AuBiTe, (001)-oriented slab, film thickness ~10 Å, plane indexed on the ordered lattice, As replacing the outermost Bi atoms
functional: DFT-r2SCAN
vacuum work function: 5.0 eV

Co3Cu5 (#166)
functional: DFT-PBEsol
formation energy: 0.1 eV/atom

Zr6ON3 (R3)
functional: DFT-HSE06
remark: doubtful: it includes the strain energy of another functional's geometry
mixing enthalpy with respect to R-3c Zr3O2 and R-3c Zr3N2: -15.42 meV per atom

S8TaZr3 (#166), 2D form, 1L
functional: rVV10
vacuum work function: 5.4 eV

Nb5Au2 (I4/mmm), neutral Au-on-Nb antisite (next to 14 Nb), 35-atom cell
functional: DFT-PBEsol
average DOS within approximately ±0.4 eV of the Fermi level: 0.841 states/eV per atom

(001) MnTa2 surface (#139), t_film = 19.3 Å
functional: HSE03
average DOS within approximately ±0.2 eV of the Fermi level: 0.465 states/eV per atom

In7GaP8 (Cm), S substituting for P (site 5 of 8), 1 in 16
functional: DFT-r2SCAN
lattice parameter a: 27.12 Å
b: 4.150 Å
c lattice constant: 7.210 Å
average nearest-neighbor distance at the 4-coordinate dopant site: 2.620 Å
per-atom volume change ΔV/V0: 0.919 %

Sc2Ru4GaAl (P4/mmm), neutral Ga-on-Al antisite, 32-atom cell, from the pure elements
functional: DFT-r2SCAN
ΔEf: 0.6 eV

PtCu6 (R-3), neutral Cu vacancy, 28-atom cell
functional: DFT-r2SCAN
mean radial shift ⟨Δr⟩ of the defect's first neighbours (negative if inward): -0.019 Å
max. displacement of host atoms: 0.050 Å

(010) AlIn2N2P surface (#44), t_film = 7.5 Å
functional: DFT (LDA)
vacuum work function: 4.3 eV

(100) AgBr4ClPb2 surface (#12), t_film = 5.9 Å
functional: PBEsol+D3(BJ)
electron affinity: 3.8 eV

RbTiSe2 (C2/c), (001) surface, 8.3 Å film
functional: DFT-r2SCAN
electron affinity: 3.8 eV